| Compound | Space group | System | Method | Remark | Result |
|---|---|---|---|---|---|
| low-density amorphous InGaZnO₄ (4.75 g/cm³) | - | O atom (of a hydroxyl; neighbours Ga at 1.93 Å (which has 4 O), Zn at 2.18 Å (4 O); H at 0.975 Å; 0.98 Å from the defect) at interstitial H (charge +1; as a hydroxyl; nearest metals Ga at 2.4 Å, Zn at 2.5 Å, Zn at 2.7 Å, Zn at 2.7 Å and Zn at 3.2 Å) | r²SCAN | not checked against measurements; a learned potential made the glass; without the cell's charged background, about 0.2 eV higher per unit of positive charge; with the core hole its sign may differ | O 1s BE shift (initial state only) vs. mean O BE of the defect-free film 0.96 eV; initial-state O 1s core-level binding energy shift relative to the same atom in the defect-free structure 1.10 eV |
| tetragonal (P4mm) KNbO₃(001) sandwiched between short-circuited Au(001) electrodes | - | 17 cation planes thick, ending in NbO2, fcc Au strained to fit the film, abrupt single-domain model | r2SCAN+rVV10 | not checked against measurements; sensitive to the k-mesh; carriers spilled into the film in r2SCAN+rVV10, so barriers and fields reflect a pinned band edge, not the interface | electric field in the film perpendicular to the interfaces (positive in the polarisation direction) -0.1 MV/cm |
| gas-phase reaction Ti(iPr)4 → TiH(iPr)3 + propene | - | - | transition-state theory on ωB97M(2)//PBE0-D3(BJ) | not checked against measurements; the saddle lies below the separated products | log10 of the high-pressure-limit rate constant in s⁻¹ at 200 °C -0.2; log10 of the high-pressure-limit rate constant in s⁻¹ at 300 °C 2.1; log10 of the high-pressure-limit rate constant in s⁻¹ at 400 °C 3.8 |
| Al₃Ta | I4/mmm | Al_Ta-V_Ta pair, Al3Ti-type structure | GGA-PBEsol | the same calculation in r2SCAN missed its lab check on diffusion in compounds | effective formation energy at 300 °C and exact stoichiometry 3.39 eV |
| subsurface N_i in Rh(100) | - | 1.7 N/nm², most stable site at depth ≤ 2.15 Å | rev-vdW-DF2 | this method missed its lab check on pure metals | E_abs(N) vs. NH₃(g) − 3/2 H₂(g) (exothermic if < 0) 1.83 eV; energy relative to the N adatom 1.58 eV |
| 4H-SiC | - | lead substitutional on silicon (Pb_{Si}), polytype 4H, site Si_h, defect charge q = 0, directional avg. | r2SCAN + T-matrix and Boltzmann transport | this method missed its lab check | lattice thermal conductivity at 300 K for a defect concentration of 1 × 10¹⁷ cm⁻³ 422 W/mK; κ_ph (T = 300 K, n_def = 1 × 10¹⁸ cm⁻³) 388 W/mK; k_L (300 K, defect conc. 1e19 cm⁻³) 292 W/mK; phonon thermal conductivity at 300 K and a defect density of 1 × 10²⁰ cm⁻³ 137 W/mK |
| isolated neutral Si–Ge diatomic system | - | lowest-energy state found, with respect to the isolated atoms | scalar-relativistic PBE0 | not checked against measurements | interaction energy ΔE_int at 1.1 Å 43.94 eV; interaction energy ΔE_int at 1.2 Å 28.72 eV; interaction energy ΔE_int at 1.3 Å 18.36 eV; interaction energy ΔE_int at 1.4 Å 11.20 eV; interaction energy ΔE_int at 1.5 Å 6.262 eV; interaction energy ΔE_int at 1.6 Å 2.926 eV |
| a single Cu adatom on Ta(110) with Ti in a quarter of its top layer | - | - | transition-state theory on PBEsol | not checked against measurements; the added element's arrangement is assumed | site-to-site jump frequency per path along the easiest direction at 25 °C 1.4e+06 s⁻¹; site-to-site jump frequency per path along the easiest direction at 100 °C 2.3e+07 s⁻¹; site-to-site jump frequency per path along the easiest direction at 250 °C 5.8e+08 s⁻¹; site-to-site jump frequency per path along the easiest direction at 400 °C 3.4e+09 s⁻¹ |
| hydroxylated monoclinic ZrO2(-111), with 4.5 bridging OH per nm² | - | surface Zr atom (bonded to 6 O, and to F of the adsorbate; 1.5 Å below the adsorbate-free surface's top heavy atom; one of 2 alike) beside reacted ClF3 (split into ClF (on O) and 2 × F (on Zr)), coverage 0.75 per nm² | HSE06 ΔSCF on r2SCAN+rVV10 geometries | its lab check passed, but had no case like this; other products may be lower; less sure for a transition metal in a compound | E_B(Zr 3d5/2) − E_B(substrate Zr 3d5/2) 0.12 eV |
| YCd₃ | Fm3̄m | after r2SCAN structural relaxation | LAK + Boltzmann transport with a constant mean free path | the same calculation in r2SCAN missed its lab check | apparent Hall density at T = 295 K based on the magnitude of the average R_H 1.58 ×10²² cm⁻³; μ_H/λ at 295 K (mean free path λ in nm) 2.53 cm² V⁻¹ s⁻¹ |
| beta-Si₃N₄ | - | defect pair of an aluminum substitutional on silicon and a carbon substitutional on nitrogen (Al_{Si}–C_{N}), charge +1, spin 1/2, on the N site with 3 Si at a mean 1.73 Å, about C1 symmetry, nucleus: Si with 3 N at 1.71 to 1.73 Å and 1 C at 1.93 Å, 1.93 Å from the atom with the most spin, the lower in isotropic coupling's size of 2 such | HSE | - | net unpaired spin inside the atomic Voronoi polyhedron 0.008 electrons; l = 0 projected spin population in the atom's PAW sphere -0.001 electrons; integrated p spin density inside the atomic PAW sphere 0.001 electrons; integrated d spin density inside the atomic PAW sphere 0.004 electrons |
| transformation of H₂O plus SiF₃(OH) into HF plus SiF₂(OH)₂ under aqueous conditions | - | undissociated solutes at 1 mol L⁻¹ in pure water, no explicit solvent molecules | DLPNO-CCSD(T)/CBS//B3LYP-D4 plus ωB97M-V/SMD solvation | checked against only a few measurements; the continuum hydrates HF too weakly | G(products) − G(reactants) at 25 °C 22.4 kJ mol⁻¹ |
| isolated neutral Tc–Ag diatomic system | - | in the lowest electronic state located | scalar-relativistic r2SCAN | - | energy of the next electron configuration found above the lowest at 1.5 Å separation 0.16 eV; energy of the next electron configuration found above the lowest at 1.6 Å separation 0.65 eV; energy of the next electron configuration found above the lowest at 1.8 Å separation 0.11 eV; energy of the next electron configuration found above the lowest at 2 Å separation 0.11 eV; energy of the next electron configuration found above the lowest at 2.2 Å separation 0.09 eV; energy of the next electron configuration found above the lowest at 2.4 Å separation 0.05 eV |
| alpha-quartz SiO2 | P3221 | B on Si's site next to F on O's site, charge 0, C1 symmetry, local vibrational mode: the 4th highest of 5, mainly a stretch of Si-F, in a phonon gap | r²SCAN | its lab check passed, but had no case like this | mode frequency (harmonic) 925 cm^-1; wavenumber ν̃ in the harmonic approximation (Si-30 replacing one Si-28 atom 1.58 Å away from the defect's F) 911 cm^-1 |
| an isolated pair of neutral Nb and Ag atoms | - | lowest electronic state found | scalar-relativistic r2SCAN | - | E(HOMO) at a distance of 0.3 Å -5.08 eV; E(HOMO) at a distance of 0.35 Å -3.16 eV; E(HOMO) at a distance of 0.4 Å -4.19 eV; E(HOMO) at a distance of 0.45 Å -3.42 eV; E(HOMO) at a distance of 0.5 Å -4.21 eV; E(HOMO) at a distance of 0.6 Å -4.03 eV |
| Hf₀.₅Zr₀.₅O₂ in the polar orthorhombic Pca2_1 structure with Gd replacing 3.12% and Sc replacing 3.12% of the cations, charge-balanced by vacancies on 1.56% of the O sites | - | relaxed lattice parameters and positions (zero stress), one Hf₁₅Zr₁₅GdScO₆₃ SQS, no configurational averaging | r2SCAN+rVV10 | - | mean Bader net atomic charge on gadolinium 2.18 e; mean Bader net atomic charge on hafnium 2.73 e; mean Bader net atomic charge on zirconium 2.69 e; mean Bader net atomic charge on scandium 2.14 e; mean Bader net atomic charge on oxygen -1.36 e |